Te incorporated on the Zn sublattice (Te_{Zn}) in chalcopyrite ZnGeAs2 [I-42d] (1 of 8 replaced) was studied in PBEsol, where its calculated energy of the lowest unoccupied state relative to the highest occupied state equals 0.101 eV.

CsPbBiCl6 [P312] was studied in r²SCAN+rVV10, where its average volume per atom equals 37.4 Å³ per atom.

Within PET-OMat-S (machine-learned potential), Ir5RhCo10 [C222] is found to have an E_f of 0.04 eV atom⁻¹.

W2RuCuAl4 [Pmm2] was studied in HISS, where its density of electronic states g(E) within roughly 0.4 eV on either side of the Fermi level equals 0.321 states/eV per atom.

Within r²SCAN, HfGeO4(100) [P-421m] (thickness t = 9.2 Å) is found to have a valence band maximum below the vacuum level of 7.67 eV.

A neutral Ba vacancy defect (v_{Ba}) in Ba2CaRuO6 [I4/m] (30 atoms/cell) was studied in PBEsol+DMFT (remark: not the ground state), where its max. long-lived d moment (PM state) equals 1.564 μ_B and its largest unscreened (instantaneous) d-shell local moment equals 2.134 μ_B.

Within r²SCAN, CaInN(110) [P4/nmm] (thickness t = 10.2 Å) (remark: doubtful) is found to have a density of electronic states g(E) within roughly 0.2 eV on either side of the Fermi level of 0.155 states/eV per atom.

Sr2Pd2Bi3 [C2/m] was studied in PBEsol, where its θD from elastic constants equals 159.6 K.

MgAu5Al2 [Cmmm] was studied in PBEsol (remark: doubtful: it relaxed to a cell whose proportions differ from the given one's by over 8%), where its density of electronic states g(E) within roughly 0.4 eV on either side of the Fermi level equals 0.238 states/eV per atom and its mixing enthalpy with respect to I4/mmm Mg3Al and I4/mmm Au3Al equals -161.2 meV per atom.

Te substituting for Si (site 4 of 5) in 15R-SiC [R3m] (1 in 35) was studied in AM05 (remark: doubtful: it includes the strain energy of another functional's geometry), where its substitutional energy equals 6.86 eV.

Ba3CaRh8In4 [R-3m] was studied in r²SCAN, where its calculated energy gap equals 0.00 eV.

Ti2FeIr(110) [Fm-3m] (thickness t = 6.4 Å) was studied in r²SCAN (remark: doubtful), where its density of electronic states g(E) within roughly 0.2 eV on either side of the Fermi level equals 0.861 states/eV per atom, its degree of spin polarisation around EF equals -23.76 % and its maximum local spin moment equals 2.523 μ_B.

Within OFR2, Mn substituting for Ni (next to 6 Te) in Ni2SbTe3 [P-3m1] (1 in 12) is found to have a density of electronic states g(E) within roughly 0.4 eV on either side of the Fermi level of 0.509 states/eV per atom, a degree of spin polarisation around EF of 4.19 %, a M_tot per cell of 3.846 μ_B and a maximum local spin moment of 3.710 μ_B.

BaCuGe3(100) [I4mm] (thickness t = 9.0 Å) was studied in PBEsol+SOC (remark: doubtful: it includes the strain energy of another functional's geometry), where its surface energy σ equals 0.74 J m-2.

Co2PtNi8(100) [C2/m] (thickness t = 12.3 Å) was studied in HSE06, where its density of electronic states g(E) within roughly 0.2 eV on either side of the Fermi level equals 0.214 states/eV per atom, its degree of spin polarisation around EF equals 2.83 % and its maximum local spin moment equals 2.350 μ_B.

BaZn [Pm-3m] was studied in r²SCAN, where its lattice parameter a equals 4.076 Å, its crystal density equals 4.972 g/cm^3, its average nearest-neighbor distance equals 3.530 Å and its shortest interatomic distance d_min equals 3.530 Å. When it is measured, a = 4.09 Å (CsCl type).

MoCoPt14 [P4/mmm] was studied in BLYP, where its density of electronic states g(E) within roughly 0.4 eV on either side of the Fermi level equals 1.234 states/eV per atom, its degree of spin polarisation around EF equals -10.66 % and its maximum local spin moment equals 2.026 μ_B.

Within AM05, Mo5Ag2 [I4/mmm] is found to have a density of electronic states g(E) within roughly 0.4 eV on either side of the Fermi level of 0.828 states/eV per atom.

Ru incorporated on the Ti sublattice (Ru_{Ti}) in TiS2 [I41/amd] (1 of 8 replaced) was studied in vdW-DF2 (remark: doubtful: the moment doesn't fit the electron count, so bands are partly filled on this k-mesh), where its M_tot per cell equals 1.333 μ_B and its maximum local spin moment equals 0.797 μ_B.

Hg incorporated on the Al sublattice (Hg_{Al}) in ScInAl2N4 [C2/m] (1 of 8 replaced) was studied in r²SCAN+rVV10 (remark: doubtful: it includes the strain energy of another functional's geometry), where its substitutional energy equals 7.41 eV.

The (11-20) surface of ScSe [P63/mmc] (3.7 Å film) was studied in LDA, where its density of electronic states g(E) within roughly 0.4 eV on either side of the Fermi level equals 0.756 states/eV per atom.

Within SevenNet-0 (machine-learned potential), AgCu4Al3 [P3m1] is found to have a bulk modulus B of 110 GPa.

Within r²SCAN, LaTaO4(101) [I41/a] (thickness t = 4.9 Å) is found to have an E_vac − E_CBM of 2.22 eV.

KRbSn2SO2 [C2/m] was studied in MACE-MPA-0 (machine-learned potential), where its average volume per atom equals 27.3 Å³ per atom.

Within PBEsol, Ru2CoAl2(001) [I4/mmm] (thickness t = 21.1 Å) (remark: doubtful) is found to have a magnetocrystalline anisotropy energy per unit film area (positive for an easy axis) of 1.117 mJ/m².

Within PBEsol, Sb incorporated on the Ge sublattice (Sb_{Ge}) in Fe13Ge3 [Pm-3m] (1 of 6 replaced) is found to have a density of electronic states g(E) within roughly 0.4 eV on either side of the Fermi level of 0.940 states/eV per atom, a degree of spin polarisation around EF of -3.94 %, a M_tot per cell of 49.77 μ_B and a maximum local spin moment of 2.516 μ_B.

The (0001) surface of MgNi3 [P63/mmc] (4.1 Å film) was studied in PBEsol+DMFT, where its calculated energy gap equals 0.00 eV.

Within PBEsol, Y2PdGa [P4/mmm] is found to have a density of electronic states g(E) within roughly 0.2 eV on either side of the Fermi level of 0.535 states/eV per atom, an average electron speed at the Fermi level of 4.233 10⁵ m/s, a Hill-averaged shear modulus GH of 33.35 GPa, an E_Hill of 88.33 GPa, an elastic modulus C11 of 125.2 GPa and an elastic modulus C12 of 62.95 GPa.

The (110) surface of BaSr2In3 [P4/mmm] (8.6 Å film) was studied in HSE06, where its density of electronic states g(E) within roughly 0.2 eV on either side of the Fermi level equals 0.761 states/eV per atom.

Cd4SeSTe2 [Pm] was studied in HSE06, where its calculated energy gap equals 0.95 eV.

Within HSE06, neutral antisite Ir on the Te sublattice (Ir_{Te}) in IrAsTe [Pmn21] (24 atoms/cell) is found to have a calculated largest gap near EF of 0.552 eV, a calculated energy of the lowest unoccupied state relative to the highest occupied state of 0.355 eV, a M_tot per cell of 1 μ_B and a maximum local spin moment of 0.597 μ_B.

Within v2-sregTM, neutral B in an interstitial position (B_{i}) in Ti6Ga2N [P4/mmm] (36 atoms/cell) is found to have a density of electronic states g(E) within roughly 0.4 eV on either side of the Fermi level of 0.960 states/eV per atom.